Calculated properties

Crystal, Space group, Case, Method, Result
zinc-blende GaP, F-43m, "O on P's site, charge +1", DFT (r2SCAN), distance from O to Ga (the 3 nearest Ga) 2.03 Å; stretching force constant between O and Ga (the 3 nearest Ga) 3.3 eV/Å²; distance from O to Ga (the 4th nearest Ga) 3.13 Å; stretching force constant between O and Ga (the 4th nearest Ga) -1.2 eV/Å²
IGZO, R3m, "modeled as an ordered structure, oxygen site surrounded by 1 Ga and 3 Zn atoms", DFT (PBEsol), distance from O to Ga (the nearest Ga) 1.97 Å; stretching force constant between O and Ga (the nearest Ga) 4.8 eV/Å²; distance from O to Zn (the 3 nearest Zn) 2.00 Å; stretching force constant between O and Zn (the 3 nearest Zn) 4.7 eV/Å²